Calculated properties

With PBEsol, we obtain for N on Ge's site next to interstitial F in diamond-cubic Ge (Fd-3m) (at the measured lattice, charge 0, C1 but nearly Cs symmetry) (remark: the structure may be metastable in r2SCAN) a mean N–Ge distance over 3 neighbors of the defect N atom in a 64-site cell with one k-point of 1.949 Å and a F–Ge bond length at the defect (64-site supercell, single k-point) of 1.805 Å.